DFT results

r2SCAN meta-GGA gives a Ge vacancy near the pseudomorphic Si0.5Ge0.5/Si(001) interface (in the Si0.5Ge0.5, 3.5 Å away from interface 1) (remark: one site in one model; the same calculation in HSE06 missed its lab check) a thermodynamic charge-state transition energy (-1/-2) from the valence band top of Si0.5Ge0.5 of 0.20 eV.